DFT results

| compound | space group | system | theory | Sn isomer shift relative to CaSnO<sub>3</sub> or SnO<sub>2</sub> [mm/s] | quadrupolar splitting for Sn [mm/s] | V<sub>zz</sub>(Sn) [×10²¹ V/m²] | EFG asymmetry parameter η at the Sn site |
|---|---|---|---|---|---|---|---|
| Na<sub>2</sub>MnSnS<sub>4</sub> | No. 5 | 119Sn Mössbauer spectrum | r2SCAN+rVV10 | 1.33 | -0.65 | 7.44 | 0.57 |